Simulation summary

ωB97M-V//ωB97X-D3(BJ) run on gas-phase dissociative electron attachment e⁻ + SnMeCl → SnCl⁻ + CH3 (remark: not checked against measurements) finished: 0 K thermochemical threshold energy = 1.07 eV
LAK ΔSCF on r2SCAN geometries run on a-In-Ga-O (cation ratio In:Ga = 2:1), In atom (with a share of the trapped electrons; neighbours O at 2.05, 2.14, 2.18 and 2.20 Å; nearest metal In at 2.78 Å; 4.86 Å from the defect) at interstitial H (charge -1; as a hydroxyl; nearest metals Ga at 2.4 Å, In at 2.5 Å, Ga at 2.6 Å, In at 2.6 Å and In at 2.7 Å) (remark: not checked against measurements; a learned potential made the glass; metals trap two of the electrons, and in HSE06 such forms are almost never as stable as charge +1; without the cell's charged background, about 0.2 eV higher per unit of positive charge) finished: core-electron binding energy shift ΔCEBE of In 3d from the In mean in the defect-free film = -0.63 eV
HSE06 on r2SCAN+rVV10 geometries run on freestanding (011)-oriented HfO₂ thin film 8 cation layers thick, cut from the ferroelectric orthorhombic Pca2_1 phase, polar axis [001], replacements of 3 O by 2 N, 1 per side per 37 Å² cell (remark: not checked against measurements; includes the effect of the field from its faces' net charge) finished: slab excess energy over the bulk crystal and isolated NH₃ and H₂O at 0 K, divided by the combined area of both faces = 3.389 J m⁻², relative energy (references: monoclinic P21/c bulk, free NH₃ and free H₂O, 0 K) = 1054.4 meV per cation
HSE06 on r2SCAN geometries run on amorphous In-Ga-Zn oxide (In:Ga:Zn = 10:1:1), O atom (bonded to 2 In and 1 Zn; to 3 In and 1 Zn without the defect; 2.51 Å from the defect) at interstitial H (charge -1; as a hydroxyl; nearest metals In at 2.5 Å, In at 2.6 Å, In at 2.8 Å, In at 2.8 Å and Zn at 3.4 Å) (remark: such values missed their lab check; a learned potential made the glass; it may ionize in a larger cell; metals trap two of the electrons, and in HSE06 such forms are almost never as stable as charge +1) finished: NQCC C_Q for ¹⁷O = 3.64 MHz
r2SCAN + harmonic transition-state theory run on a regular Si-N bond near the interface of Si2N2O on Si(001), 2.2 Å into the amorphous Si2N2O from interface 1, total charge 0, reaction: Si-N + H2 → Si-H + H-N (remark: one path at one site in one model; only H's modes are counted, with one too many at the saddle; no tunnelling; not checked against measurements) finished: factor by which the forward reaction is faster with hydrogen than with deuterium at 125 °C = 0.8, factor by which the forward reaction is faster with hydrogen than with deuterium at 400 °C = 0.9, hydrogen/deuterium rate ratio of the back reaction at 125 °C = 1.9, hydrogen/deuterium rate ratio of the back reaction at 400 °C = 1.2
LAK + Boltzmann transport with a constant mean free path run on calcium rhodium hydride (Ca₄Rh₃H₁₂) (No. 229), structure optimized with r2SCAN (remark: not checked against measurements) finished: transverse orbital magnetoresistance ratio averaged over three axes for field times mean free path of 100 T nm = 1.4 %, transverse orbital magnetoresistance ratio averaged over three axes for field times mean free path of 1000 T nm = 30 %, relative resistivity change from orbital motion in a longitudinal magnetic field, averaged over three axes at Bℓ = 100 T nm = 0.15 %, relative resistivity change from orbital motion in a longitudinal magnetic field, averaged over three axes at Bℓ = 1000 T nm = 1.1 %
r²SCAN run on O interstitial at the Σ9 [1-10](114) symmetrical tilt boundary in bcc Mo, one O atom per 0.21 nm² of GB area, tension normal to the GB at 0 K, lateral lattice parameters fixed, 36-site bicrystal, minimum width 4.5 Å, GB spacing 14 Å finished: mean lateral stress (at the highest normal stress, tension positive) = 9.7 GPa, shear stress on the boundary plane (at the highest normal stress) = 0.0 GPa
optB88-vdW//rev-vdW-DF2 run on cyclo-C(CH₃)CH₂CH₂CH₂CH adsorbed on Ru(0001) (remark: the same calculation in rev-vdW-DF2 missed its lab check) finished: ΔE_ads (negative for stable adsorption) = -1.40 eV, formation energy ΔE_f with respect to gaseous CH₄ and H₂ = 3.85 eV
B2GP-PLYP-D3(BJ)//ωB97X-D3(BJ) run on vapor-phase Fe(CO)₅ splitting into neutral Fe(CO)₄ and CO fragments (remark: not checked against measurements; the double hybrid and the other functionals disagree; a ground state's spin is unsure; spin-contaminated) finished: ΔE_diss(0 K) = 3.37 eV
ωB97X-D3(BJ) run on gaseous SnHCl2⁺, singlet, cation of: dichlorohydridotin finished: Hirshfeld partial charge on tin = 0.91 e, Hirshfeld partial charge on hydrogen = 0.05 e, Hirshfeld charge q(Cl) per atom = 0.02 e
r2SCAN ΔSCF on r2SCAN+rVV10 geometries run on bare AlN(10-10), F atom (bonded to W, and to Al of the surface; one of 3 alike) of intact adsorbed WF6, coverage 1.08 per nm² (remark: not checked against measurements; partly dissociated, with a bond stretched by over 18%; at best metastable, as a reacted form is lower; less sure, as electrons probably drifted into a level that the hole pulls down) finished: F 1s binding energy shift relative to F bonded to W in gas-phase WF₆ = -2.33 eV, electronic relaxation part of the fluorine 1s XPS shift, referenced to F attached to W in WF₆ vapour = -1.13 eV
HSE06-D3(BJ)//r2SCAN+rVV10 run on Si(111), with one H on each top Si atom, etch step (*Si)SiHF2 + HCl(g) → *SiH + SiHClF2(g) (HCl breaking the last Si-Si back bond), 1.15 nm² cell (remark: its k-points omit Γ, so the gap may be too wide) finished: calculated band gap of the thin slab before the reaction step, including surface states = 1.85 eV, vacuum-aligned HOMO level of the starting slab = -5.56 eV, vacuum-aligned LUMO level of the starting slab = -3.71 eV, calculated thin-slab bandgap (transition state, surface states included) = 1.86 eV, calculated thin-slab E_gap incl. surface states after reaction and desorption of any volatile product = 1.85 eV, E_HOMO − E_vac of the slab (after the step, any gaseous product desorbed) = -5.32 eV
ωB97M-V/C-PCM//B3LYP-D4 run on aqueous cleavage of the Si-Si bond of SiH-Si at a corner of a ten-atom cage cut from silicon and capped with H, as on a (111) face (a cluster model of silicon) by HF, associative pathway, 3 additional explicit waters, etchant concentration 1 mol/L (remark: this method missed its lab check; the change with temperature is unreliable) finished: log10 of the Eyring rate constant per bond (s⁻¹) at 80 °C and 1 M etchant = -8.9
transition-state theory on rev-vdW-DF2//r2SCAN+rVV10 (no better than guessing on published processes) run on Ru(0001) (bare) versus SiOCH, represented by methylated amorphous SiO₂ with 2.8 Si–CH₃ and 1.4 OH per nm², initial uptake of tricarbonyl(trimethylenemethane)ruthenium after the inhibitor 1-hexyne (100 Pa; a layer with a one-molecule gap in each cell wherever it stays), precursor supplied at 10 Pa (remark: this method missed its lab check on sticking probabilities; first steps on ideal surfaces, not a film's selectivity; one patch of a glass that a learned potential made; the slab may have a lower form; this approach missed its lab check on selectivity; uptake on Ru(0001) is rough; uptake on SiOCH may be too low) finished: log10 of the relative uptake rate on Ru(0001) versus SiOCH at 150 °C = -23.2
PBEsol on r2SCAN geometries run on MoSi2 (I4/mmm), Ru on Mo's site at the stacking fault on (110), with a shift of 1/4[1-11] (remark: not checked against measurements) finished: segregation energy at the site closest to the fault plane (negative = bound) = -0.071 eV
rev-vdW-DF2//r2SCAN+rVV10 run on OH-terminated amorphous Ta₂O₅ (4.7 OH nm⁻²), reaction O-H* + Mo(cht)(CO)3 → O-Mo(CO)3(cht·H)* (Mo(cht)(CO)3 = tricarbonyl(cycloheptatriene)molybdenum), supercell area of 1.27 nm² (remark: not checked against measurements; one patch of a glass that a learned potential made; the slab has a lower form) finished: energy change of reaction from isolated reactants to adsorbed products = -0.77 eV
HSE06 on r2SCAN geometries run on GaN (P63mc), Mg on Ga's site at the threading mixed (a+c) dislocation, Burgers vector 1/3⟨11-23⟩, line along [0001], glide plane (1-100), lowest core structure found, one defect per 10.4 Å of line (remark: the same calculation in r2SCAN missed its lab check in Si; may not be converged with the cell's size; an atom probe ranks the edge and mixed cores the other way) finished: binding energy to the dislocation in charge state -1 (positive = attractive) = 0.97 eV
r2SCAN+rVV10 run on substitutional Al on the Zr site with a paired O vacancy at the 180° domain boundary on the (100) plane in polar Pca2₁ ZrO₂, with the tetragonal pattern reversed and the polar layers in register, charge +1, defect at (0, 0, 0) and (0.25, -0.25, 0.25) of the non-polar parent's cell, 3-fold O site, one defect per 51 Å² of wall (remark: not checked against measurements; the defect changes its form as the wall passes; a layer can be half reversed, so the wall's places are only nominal; uncorrected for its images' field, which can attract the wall) finished: binding energy of the defect to the domain wall, positive for attraction = 0.987 eV
LAK on r2SCAN geometries run on underdense amorphous InGaZnO₄ of density 5.53 g/cm³, Zn atom (bonded to 4 O; 2.90 Å from the defect) at interstitial H (charge +1; as a hydroxyl; nearest metals Zn at 2.5 Å, Ga at 2.7 Å, In at 2.8 Å, Zn at 2.9 Å and Zn at 3.0 Å) (remark: such values missed their lab check; a learned potential made the glass) finished: ⁶⁷Zn quadrupolar coupling constant C_Q = 31.6 MHz
r2SCAN+rVV10 run on WO₃ (amorphous) (remark: a learned potential made the glass) finished: ρ_m = 5.00 g/cm³
ωB97M-V/SMD//B3LYP-D4 run on second TS in the aqueous In-Sb bond-breaking reaction between HCl and the InCl₂(H₂O)-SbH₂ cluster model of InSb, 3 further explicit waters, etchant at 1 mol/L, its parts already together, a path on which the metal first binds the new group; at this point: 2 H transfers finished: In(central)–Sb(leaving) Wiberg index = 0.82, partial charge on the central In from IAO population analysis = 0.94 e, IAO charge q(Sb) of the leaving atom = 0.44 e
ωB97M-V//ωB97X-D3(BJ) run on gas-phase dissociation GaCl(NMe2)⁺ → Ga(NMe2)⁺ + Cl (remark: not checked against measurements) finished: dissociation energy at 0 K = 2.58 eV
LAK on r2SCAN geometries run on amorphous In-Ga-Zn oxide (In:Ga:Zn = 2:1:2), O atom (bonded to 1 In, 1 Ga and 2 Zn; 3.85 Å from the defect) at interstitial H (charge -1; as a hydroxyl; nearest metals Zn at 2.6 Å, In at 2.7 Å, In at 2.7 Å, In at 2.8 Å and Zn at 3.0 Å) (remark: such values missed their lab check; a learned potential made the glass; metals trap two of the electrons, and in HSE06 such forms are almost never as stable as charge +1; includes a lasting rearrangement of the glass) finished: NQCC C_Q for ¹⁷O = -2.23 MHz
binary-encounter-Bethe (BEB) theory on Hartree-Fock orbitals with an ωB97M-V threshold run on gaseous GeEt2Cl2, name: dichlorodiethylgermane (remark: not checked against measurements) finished: maximum total ionisation cross section by electron impact = 19.9 Å², electron energy at which the ionization cross section peaks = 72 eV
DFT-LDA run on rutile-type TiO₂ with 1 Al on the Ti sublattice and 1 F on the O sublattice per 16-formula-unit cell, space group Cm, lowest-energy configuration sampled, fully relaxed at zero pressure, a ≤ b in the parent rutile frame (remark: not checked against measurements) finished: lattice constant a = 4.544 Å, b = 4.544 Å, unit-cell edge length c = 2.916 Å, volume per formula unit = 30.11 Å3, largest departure of a unit-cell angle from 90° = 0.4 deg
optB88-vdW//rev-vdW-DF2 run on MoSi2-type Ti2Zn (I4/mmm) (remark: not checked against measurements) finished: harmonic ΔG of formation at 200 °C = -0.150 eV/atom, harmonic ΔG of formation at 300 °C = -0.148 eV/atom, harmonic ΔG of formation at 400 °C = -0.145 eV/atom
optB88-vdW//rev-vdW-DF2 run on the reaction Ta(CH3)3Cl2* → Ta(CH3)3Cl* + Cl* on Si-terminated TaSi2(10-12) (remark: this method puts whole depositions too far uphill) finished: ΔE_rxn (species adsorbed separately) = -0.11 eV
HSE run on monoclinic zirconium(IV) oxide, O-site Cl, charge +2, spin 1/2, on the O site with 3 Zr at a mean 2.09 Å, about C1 symmetry, nucleus: Zr with 6 O at 2.03 to 2.20 Å and 1 Cl at 2.48 Å, 4.2 Å from the atom with the most spin (remark: this charge is never the stable one; the isotropic part is numerically unsure by about 3 MHz; the isotropic part lacks core polarization) finished: A(⁹¹Zr) principal value (smallest in magnitude) = 1.89 MHz, intermediate-magnitude principal value of the ⁹¹Zr hyperfine tensor = 2.22 MHz, zirconium-91 principal hyperfine coupling (largest in magnitude) = 2.33 MHz
r2SCAN with HSE06 band edges run on cubic ceric oxide, interstitial W (remark: a lower state may be missing; a further charge may be stable) finished: highest thermodynamically stable charge state = 6 e, lowest stable defect charge state = 1 e
PBEsol on r2SCAN geometries run on FeAl (Pm-3m), slip by [001] on (110) (remark: not checked against measurements) finished: unstable stacking energy, atoms relaxed only perpendicular to the fault plane = 1582 mJ/m²
harmonic transition-state theory on r2SCAN+rVV10//rev-vdW-DF2 run on the reaction Mo(HCl)(NH2)Cl* → Mo(NH2)Cl* + HCl* on Mo/N-terminated β-Mo2N(001) (remark: the same calculation in rev-vdW-DF2 missed its lab check on barriers; only an estimate, as no saddle converged) finished: lg(k_fwd/s⁻¹) at 200 °C = 11.2, lg(k_fwd/s⁻¹) at 300 °C = 11.4, lg(k_fwd/s⁻¹) at 400 °C = 11.6
r2SCAN on r2SCAN+rVV10 geometries run on 180° wall between polar domains on the (11-20) plane of wurtzite Al₀.₈₃₃Lu₀.₁₆₇N, armchair 180° wall, one random site decoration, 240 sites (remark: not checked against measurements; the path didn't fully converge) finished: mean ΔE_DW,mig (flat wall, single step) = 254 mJ/m²